Calculated properties

According to BLYP+D3, the (110) surface of rock-salt ZnO (Fm-3m) (6.1 Å film) (remark: doubtful: the gap is so narrow that the bands may be crossed or inverted) has a computed band gap of 0.09 eV. Experimentally, bulk ZnO (hexagonal) has a band gap of 3.2 eV (300 K, direct). According to GGA-PBE, the (100) facet of niobium rhenium silicide NbReSi4 (C2/m, No. 12) (15.8 Å film) has a computed band gap of 0.00 eV. According to HSE, Ga4AlP2As3 (11-20) (R3m, No. 160) (7.8 Å film) has a computed band gap of 1.70 eV. At the r²SCAN level, the (110) facet of ruthenium nickel silicide RuNiSi2 (P4/mmm, No. 123) (4.1 Å film) shows a computed band gap of 0.00 eV. At the LDA level, a sheet of InGaSe2 (R3m) (2 layers) shows a computed band gap of 1.03 eV. According to rev-vdW-DF2, a sheet of Sn2SSe (Amm2) (4 layers) has a computed band gap of 0.49 eV. According to HSE06@PBE, zinc-blende BeS (110) (20.7 Å film) has a computed band gap of 3.85 eV. Experiment gives bulk BeS (F-43m) a band gap of 5.5 eV. According to optB88-vdW, a sheet of hafnium niobium sulfide HfNb3S8 (P-3m1, No. 164) (2 layers) has a computed band gap of 0.00 eV. According to rev-vdW-DF2, a (311) film of Au (about 9 Å thick, with Pt for the outermost Au) has a computed band gap of 0.00 eV. At the r²SCAN level, a sheet of W2Mo2Se6TeS shows a computed band gap of 1.52 eV. According to HSEsol, NaLiH4N2 (010) (Fdd2, No. 43) (6.3 Å film) has a computed band gap of 3.47 eV. According to HSE06@PBE, Zn2InAl3O8 (Cm) has a computed band gap of 3.91 eV. At the HSE06@PBE level, alpha-quartz SiO2 (0001) (7.3 Å film) shows a computed band gap of 5.63 eV. Measurements on bulk SiO2 (quartz, P3121) find a band gap of 9.0 eV (approximate). According to LAK, a sheet of Ti2STe2Se has a computed band gap of 0.00 eV. At the HSE06@PBE level, GaAlPN (I212121, No. 24) shows a computed band gap of 2.61 eV. At the LDA level, Cd2HgS2Se (010) (Cm, No. 8) (4.1 Å film) shows a computed band gap of 1.61 eV. At the GGA-PBE level, the (11-20) facet of cesium oxide Cs2O (R-3m, No. 166) (10.7 Å film) shows a computed band gap of 0.55 eV. Experiment gives Cs2O (R-3m) a band gap of 2.0 eV (n-type). According to LDA, t-Te (0001) (17.9 Å film) (remark: doubtful: the gap is so narrow that the bands may be crossed or inverted) has a computed band gap of 0.05 eV. In the lab, bulk Te (P3121) shows a band gap of 0.32 eV (300 K, direct). At the r2SCAN+D3(BJ) level, Na2Li2TeSe (11-20) (R3m, No. 160) (4.7 Å film) shows a computed band gap of 2.89 eV. At the HSE06@PBE level, ZrSi3O8 (100) (Cmmm, No. 65) (9.1 Å film) shows a computed band gap of 3.92 eV. At the HSE level, CaPbHfTiO6 (Pm, No. 6) shows a computed band gap of 4.30 eV. According to r²SCAN, ST12 Ge (001) (7.0 Å film, hydrogen-capped) has a computed band gap of 1.81 eV. At the r²SCAN level, BAlIn2Sb2As2 (Amm2, No. 38) shows a computed band gap of 0.00 eV. According to rSCAN, SnGe2SeTe2 (11-20) (P3m1, No. 156) (8.5 Å film) has a computed band gap of 0.87 eV.